We ran r2SCAN on the InRu4Zr3(11-20) surface (#166) and found that its work function is 4.24 eV.
We ran r2SCAN on the ordered W0.4Mo0.6(2 1 5) surface (#139) and found that its work function is 4.12 eV.
When the Al4Er2Ge2Rh(0 0 1) surface (#139) is calculated with r2SCAN, the work function is 2.76 eV.
We ran r2SCAN on the PtSiTi(2 1 0) surface (#62) and found that its work function is 4.63 eV.
We ran r2SCAN on the (011) surface of Rh2InTe (P21/c) and found that its work function is 4.47 eV.
When the Nb6RuZn(2 1 1) surface (#200) is calculated with r2SCAN, the work function is 3.94 eV.
When the L12 Pt3Sn(1 1 1) surface is calculated with r2SCAN, the work function is 5.20 eV.
When the InTa2Ti2(01-15) surface (#166) is calculated with r2SCAN, the work function is 4.30 eV.
When the (001) surface of Hf4BN2 (Cmcm) is calculated with r2SCAN, the work function is 3.67 eV.
We ran r2SCAN on the Co2NbY2(0 1 3) surface (#71) and found that its work function is 3.58 eV.
When the B36Sc17Ti(10-14) surface (#166) is calculated with r2SCAN, the work function is 3.88 eV.
We ran r2SCAN on the GaPtZr4(0 0 1) surface (#97) and found that its work function is 4.16 eV.